Simulation summary

Q: What does r²SCAN give for YZr4O9 (P1) (at 2.5 GPa)?
A: The density of states within about 0.4 eV of the Fermi level is 0.290 states/eV per atom.

Q: What does BLYP give for cubic MgMo2O4 (Fd-3m, no. 227) (at a pressure of 9 GPa)?
A: The density of states within about 0.4 eV of the Fermi level is 0.498 states/eV per atom.

Task: estimate the PBEsol result for rock-salt indium mononitride (Fm-3m, no. 225).
Answer: density of states within about 0.4 eV of the Fermi level 0.144 states/eV per atom and highest zone-centre vibration of the computed cell 476.4 cm⁻¹

Q: What does LDA give for trigonal AlAs2BaO8 (P-3m1, no. 164)?
A: The density of states within about 0.4 eV of the Fermi level is 0.554 states/eV per atom.

Q: What does rev-vdW-DF2 give for orthorhombic Cr2V3W7 (Immm, no. 71) (+3.6% biaxial strain parallel to (100))?
A: The density of states within about 0.4 eV of the Fermi level is 0.580 states/eV per atom.

Task: estimate the LDA result for hexagonal Al2InP3 (P6_322, no. 182) (-3.6% biaxial strain parallel to (10-10)).
Answer: density of states within about 0.4 eV of the Fermi level 0.261 states/eV per atom, energy relative to the unstrained cell 22.76 meV/atom and mean in-plane stress, positive in tension -6.428 GPa

Task: estimate the r2SCAN+SOC result for tetragonal AgIn2LaMg3 (P-4m2, no. 115).
Answer: density of states within about 0.4 eV of the Fermi level 0.438 states/eV per atom and energy of mixing from LaAgIn5 and LaAgMg5 in the P4/mmm structure -102.8 meV/atom

Task: estimate the rev-vdW-DF2 result for monoclinic GeY (P2_1/m, no. 11).
Answer: density of states within about 0.4 eV of the Fermi level 0.525 states/eV per atom